Simulation summary

In2Mg2O5 (space group #194); GGA-PBE; density: 4.937 g/cm³; mean distance to the nearest neighbour: 2.041 Å; lattice constant a: 3.487 Å; lattice constant c: 22.89 Å; mean distance from the Mg site to its 4 nearest neighbours: 2.052 Å